Calculated properties

BaTiO3 perovskite with 2 Na on Ba sites and 1 oxygen vacancy per 8 f.u., lowest arrangement found, stress-free, space group Pm, pseudocubic axes a ≤ b ≤ c by PBEsol on r²SCAN+rVV10 geometries (remark: not checked against measurements) => average Born effective charge of Ti along the a axis 6.83 e, mean titanium dynamical effective charge along the b axis 5.79 e, site-averaged BEC of Ti along c 5.61 e, average Born effective charge of O along the a axis -3.17 e, mean oxygen dynamical effective charge along the b axis -2.84 e, site-averaged BEC of O along c -2.78 e
periodic (100) heterostructure of rutile-structured TiO2 and ZrO2, 7 and 1 cation planes in turn, stress-free, space group P2, the ideal rutile cell's axes by PBEsol on r²SCAN+rVV10 geometries (remark: not checked against measurements; the rutile cell can't hold a distortion that may lower it) => average Born effective charge of Ti along the a axis 6.11 e, mean titanium dynamical effective charge along the b axis 6.31 e, site-averaged BEC of Ti along c 7.62 e, average Born effective charge of Zr along the a axis 7.17 e, mean zirconium dynamical effective charge along the b axis 5.87 e, site-averaged BEC of Zr along c 6.36 e
periodic (101) heterostructure of rutile-structured TiO2 and GeO2, 1 and 3 cation planes in turn, stress-free, space group P21/c, the ideal rutile cell's axes by PBEsol on r²SCAN+rVV10 geometries (remark: not checked against measurements) => average Born effective charge of Ti along the a axis 6.03 e, mean titanium dynamical effective charge along the b axis 6.26 e, site-averaged BEC of Ti along c 5.73 e, average Born effective charge of Ge along the a axis 4.22 e, mean germanium dynamical effective charge along the b axis 4.17 e, site-averaged BEC of Ge along c 4.89 e
La/V co-substituted anatase TiO2 with 1 La and 1 V on the Ti sublattice per 16 f.u., lowest arrangement found, stress-free, space group P1, the ideal anatase cell's axes a ≤ b by PBEsol on r²SCAN+rVV10 geometries (remark: not checked against measurements) => average Born effective charge of Ti along the a axis 6.28 e, mean titanium dynamical effective charge along the b axis 6.15 e, site-averaged BEC of Ti along c 5.54 e, average Born effective charge of V along the a axis 6.91 e, mean vanadium dynamical effective charge along the b axis 5.45 e, site-averaged BEC of V along c 6.29 e
TiO2/SnO2 superlattice (anatase structure, (100) orientation), 3 and 1 cation planes in turn, stress-free, space group Pmma, the ideal anatase cell's axes by PBEsol on r²SCAN+rVV10 geometries (remark: not checked against measurements) => average Born effective charge of Ti along the a axis 6.17 e, mean titanium dynamical effective charge along the b axis 6.17 e, site-averaged BEC of Ti along c 5.43 e, average Born effective charge of Sn along the a axis 4.95 e, mean tin dynamical effective charge along the b axis 4.14 e, site-averaged BEC of Sn along c 4.56 e